Computed values

At the r²SCAN level, hafnium-site lanthanum (La_Hf) in monoclinic HfO2 (P21/c) (defect charge of -1) (remark: such values missed their lab check) shows an initial-state O 1s binding-energy shift from the perfect crystal (one atom 2.2 Å from the defect's centre) of -0.46 eV, an initial-state O 1s binding-energy shift from the perfect crystal (one atom 2.3 Å from the defect's centre, the lower in value of 2 sorts there) of -0.60 eV, an initial-state O 1s binding-energy shift from the perfect crystal (one atom 2.3 Å from the defect's centre, the higher in value of 2 sorts there) of -0.38 eV, an initial-state O 1s binding-energy shift from the perfect crystal (mean over 3 atoms 2.4 Å from the defect's centre, the lower in value of 2 sorts there) of -0.45 eV, an initial-state O 1s binding-energy shift from the perfect crystal (one atom 2.4 Å from the defect's centre, the higher in value of 2 sorts there) of -0.32 eV and an initial-state O 1s binding-energy shift from the perfect crystal (one atom 3.6 Å from the defect's centre) of -0.10 eV.

According to r²SCAN-D4//ωB97X-D3(BJ), dissociative electron attachment to gas-phase SiCl3(SH) forming SH⁻ and SiCl3 (remark: not checked against measurements) has a thermochemical threshold energy at 0 K of 1.41 eV.

At the LAK + Landauer transport level, the C54 TiSi2(001) / one sheet of h-BN / C54 TiSi2(001) junction (listed from the bottom up, matched at 1:4:1 surface cells, strained by up to 2.8%, each crystal's close-packed rows turned from the last one's by 29° then 29°, with a the shortest axis and c the longest, taking the sheet's zigzag rows) (remark: the same calculation in r2SCAN missed its lab check on sharp joins of pure metals; an idealized interface) shows a specific resistance of 8.53 fΩ m², a mean electron reflection probability of 81.3 % and a Landauer conductance per area of 0.09530 ×10¹⁵ S/m².

At the rev-vdW-DF2 level, the CH4/Ru(10-15) adsorption system (remark: this method missed its lab check on binding energies) shows a harmonic free energy of adsorption at 10 Pa (200 °C) of 0.61 eV, a harmonic free energy of adsorption at 10 Pa (300 °C) of 0.80 eV and a harmonic free energy of adsorption at 10 Pa (400 °C) of 0.98 eV.

According to ωB97M-V/SMD//B3LYP-D4, Al–Sb bond cleavage in Al(OH)2(H2O)-SbH2 (a cluster model of AlSb) by HCl in aqueous solution (pathway with the new ligand coordinating to the metal first, 3 additional explicit waters, preformed etchant complex at 1 mol/L) (remark: this method missed its lab check; the change with temperature is unreliable; the metal has fewer neighbors than in many solids, so may react far more easily than its film; the metal may hold too few waters; ωB97M-V's barriers on metals are below measured ones) has a Gibbs energy barrier at 80 °C (largest rise from the reactants or any minimum reached first) of 33.6 kJ/mol and a log10 of the Eyring rate per bond in s⁻¹ (80 °C, 1 mol/L of preassociated etchant) of 7.9.

At the PBE0-D3(BJ)//ωB97X-D3(BJ) level, gaseous TaCl4(NSi2H6) (name: tetrachloro(disilylamido)tantalum) (remark: not checked against measurements) shows a vertical ionization energy of 10.15 eV, an adiabatic ionization energy of 9.15 eV, a vertical electron affinity of 1.95 eV, an adiabatic electron affinity of 2.24 eV and an anion vertical detachment energy of 2.59 eV.

At the LDA level, polar orthorhombic (Pca21) HfO2 with Y on 6.25% of the cation sites and compensating vacancies on 1.56% of the O sites ((111) film at +1% biaxial strain, one quasi-random Hf30Y2O63 cell, single domain, axis 1 the long one and 3 along the polarization as counted from fluorite) (remark: not checked against measurements) shows a piezoelectric constant d33,f of a clamped film (along its normal) of -0.61 pm/V.

According to PBE0-D3(BJ)//ωB97X-D3(BJ), the gas-phase dissociative ionization e⁻ + nPrNH2 → NH2CH2CH2 + CH3⁺ + 2 e⁻ (parent molecule: propylamine) has a thermochemical threshold energy at 0 K of 13.68 eV.

At the r²SCAN+rVV10 level, a parallel-oriented MoS2 bilayer during a lateral shift of its top layer from AbA BcB to AbA CaC stacking (out-of-plane pressure of 8 GPa, stacking labeled bottom to top, anions in uppercase) (remark: this method missed its lab check) shows a width of a shear domain wall (Frenkel-Kontorova model) of 2.11 nm.

At the r²SCAN level, an In atom (with a share of the trapped electrons; neighbours O at 2.12, 2.13 and 2.13 Å; nearest metal Zn at 2.58 Å; 3.79 Å from the defect) at an O vacancy holding one H (charge -1; as H on metal; the missing O was bonded to 1 Ga and 2 Zn; nearest metals Zn at 1.8 Å, Zn at 2.5 Å, Ga at 2.7 Å, Zn at 3.4 Å and Ga at 3.8 Å) in low-density amorphous structure of InGaZnO4 at 5.53 grams per cubic centimetre (remark: such values missed their lab check, which had only other elements; a learned potential made the glass; metals trap two of the electrons, and in HSE06 such forms are almost never as stable as charge +1) shows a quadrupole coupling C_Q of ¹¹⁵In of -211 MHz and a field-gradient asymmetry η of 0.13.

According to r²SCAN on HSE06 geometries, the aluminum–nitrogen complex (Al_Ga–N_i) in wurtzite GaN (P63mc) (charge 0, spin 1/2, about C1 symmetry, nucleus: N with 1 N at 1.36 Å, 2 Ga at 1.89 to 1.95 Å and 1 Al at 2.15 Å, part of the defect, 1.36 Å from the atom with the most spin) has a quadrupole coupling eQVzz/h of ¹⁴N of -4.34 MHz and a net spin on the atom (in its Voronoi cell) of 0.255 electrons.

According to RPBE//r²SCAN+rVV10, the removal of one surface atom as SiH(g) on (2×1)-reconstructed Si0.5Ge0.5(100) surface with every dimer atom capped by a single H, after adsorbing 13.1 × 10¹⁴ O atoms/cm² (1.23 nm² surface cell) (remark: not checked against measurements; a rebuilt layer, which a real surface needn't reach; an upper bound; one random arrangement of the alloy) has a removal energy (at the easiest site found, with any ligands taken from the surface) of 4.84 eV.